[SCAN] H4MnSOCl2 (space group C2, #5) (remark: doubtful: it includes the strain energy of another functional's geometry): alloy formation enthalpy from the C2/m parent compounds H4MnO2Cl2 and H4MnS2Cl2 = 16.99 meV per atom